TlCrP2Se7 in C2, No. 5
functional: r2SCAN+rVV10 shifted to the HSE06 gap
n(0): 2.76
high-frequency dielectric constant: 7.60
RI at 589 nm: 3.20
Δn(λ → ∞): 0.185
birefringence at 589 nm: 0.354
direct absorption onset at α = 1 μm⁻¹: 2.24 eV